DFT results

| crystal | space group | method | result |
|---|---|---|---|
| triclinic AlCrGd3S7 | P1, #1 | DFT-r2SCAN | elastic constant C45 0.8 GPa; elastic constant C46 1.7 GPa; elastic constant C56 3.1 GPa |
| hexagonal As3Ca2ClO12Pb3 | P6_3/m, #176 | DFT-r2SCAN | elastic constant C11 98.9 GPa; elastic constant C12 35.4 GPa; elastic constant C13 53.5 GPa; elastic constant C33 134 GPa; elastic constant C44 23.7 GPa |
| Nb2Te2Se | C2/m | DFT-r2SCAN | elastic constant C44 59.1 GPa; elastic constant C55 34.1 GPa; elastic constant C66 46.6 GPa; elastic constant C15 -21.3 GPa; elastic constant C25 -16.3 GPa; elastic constant C35 -27.7 GPa |
| C12H14CaN8 | P21/c | r2SCAN+rVV10 | elastic constant C44 11.0 GPa; elastic constant C55 5.4 GPa; elastic constant C66 5.2 GPa; elastic constant C15 2.4 GPa; elastic constant C25 0.5 GPa; elastic constant C35 -4.3 GPa |
| monoclinic HoMoO6Sr2 | P2_1/c, #14 | r2SCAN+U | elastic constant C44 74.0 GPa; elastic constant C55 67.0 GPa; elastic constant C66 92.0 GPa; elastic constant C15 -6.9 GPa; elastic constant C25 4.0 GPa; elastic constant C35 -2.7 GPa |
| orthorhombic Ca2Ga4Ir5 | Fmmm, #69 | DFT-r2SCAN | elastic constant C44 47.5 GPa; elastic constant C55 60.6 GPa; elastic constant C66 46.0 GPa |
| AgMnZrS4 | Imma | DFT-r2SCAN | elastic constant C44 27.0 GPa; elastic constant C55 27.5 GPa; elastic constant C66 11.9 GPa |
| beta-Bi2Rh | - | r2SCAN+rVV10 | elastic constant C45 -6.7 GPa; elastic constant C46 -7.6 GPa; elastic constant C56 3.7 GPa |